Computed values

Within r2SCAN+rVV10, one HF molecule on free-standing monolayer H-phase MoS2 with a hole of one hexagonal ring (three Mo and three S columns) (split apart and chemisorbed) (remark: one such state, which may not be the lowest) is found to have a distance of its centre of mass from the sheet's mid-plane of 0.45 Å, a lateral distance of its centre of mass from the defect's centre of 1.72 Å, a Bader charge of the molecule's atoms together of -0.64 e, a shortest distance from the molecule's F to the sheet's Mo of 1.90 Å, a shortest distance from the molecule's H to the sheet's S of 1.35 Å and a F-H distance between the molecule's formerly bonded atoms of 2.169 Å.
Within r2SCAN+rVV10, a free-standing graphene sheet with a six-atom vacancy (one ring), O substituted at its 6 edge sites and one NO molecule on top (saddle-point configuration for penetration) is found to have a distance of its centre of mass from the sheet's mid-plane of 0.59 Å, a lateral distance of its centre of mass from the defect's centre of 0.00 Å, an angle between the line from the molecule's N to its O and the normal that points away from the sheet of 0 degrees, a Bader charge of the molecule of -0.01 e, a shortest distance from the molecule's N to the sheet's O of 2.83 Å and a N-O bond length in the molecule of 1.159 Å.